- SiHCl_ad → SiCl_ad + H_ad on δ-Ni₂Si (100) (Ni-terminated, axes b < a < c): rev-vdW-DF2 Si–H distance in the transition state, breaking bond 2.22 Å, rigid-slab imaginary frequency at the first-order saddle point, given as a positive number 531 cm-1, net QTAIM charge on the adsorbate in the transition state 0.24 e, zero-point energy correction to the forward activation energy -0.06 eV
- the reaction SiHI* → SiI* + H* on Si-terminated C49-TiSi2(021) (axes a < c < b): rev-vdW-DF2 Si–H distance in the transition state, breaking bond 2.15 Å, rigid-slab imaginary frequency at the first-order saddle point, given as a positive number 662 cm-1, net QTAIM charge on the adsorbate in the transition state -0.54 e, zero-point energy correction to the forward activation energy -0.08 eV
- *SiH₂ → *SiH + *H on CoSi₂(111) (Si-terminated): rev-vdW-DF2 Si–H distance in the transition state, breaking bond 2.37 Å, rigid-slab imaginary frequency at the first-order saddle point, given as a positive number 204 cm-1, net QTAIM charge on the adsorbate in the transition state -0.34 e, zero-point energy correction to the forward activation energy -0.07 eV
- SiH₂F₂* → SiHF₂* + H* on Mo(111): rev-vdW-DF2 (remark: it probably has a faster way to split) Si–H distance in the transition state, breaking bond 2.29 Å, rigid-slab imaginary frequency at the first-order saddle point, given as a positive number 308 cm-1, net QTAIM charge on the adsorbate in the transition state -0.85 e, zero-point energy correction to the forward activation energy -0.04 eV
- *SiHCH₃ → *SiCH₃ + *H on TaSi₂(101̄2) (Si-terminated): rev-vdW-DF2 Si–H distance in the transition state, breaking bond 2.01 Å, rigid-slab imaginary frequency at the first-order saddle point, given as a positive number 373 cm-1, net QTAIM charge on the adsorbate in the transition state -0.35 e, zero-point energy correction to the forward activation energy -0.06 eV